First-principles data

Crystal & Space group & Functional & c$_{11}$ [GPa] & c$_{12}$ [GPa] & c$_{44}$ [GPa] \\
\hline
PdNiSi & F-43m & PET-OMat-S (machine-learned potential) & 162.7 & 147.2 & -7.93 \\